DFT results

BaPtIrGe2 (I-4m2) by PET-OMAD-S (machine-learned potential) => volume 20.9 Å³/atom
diniobium carbide (P-3m1, trigonal), under biaxial strain of +2.4% in the (10-10) plane, other dimensions fixed by r²SCAN => lowest optical phonon at the zone centre (negative if imaginary) 136.1 cm⁻¹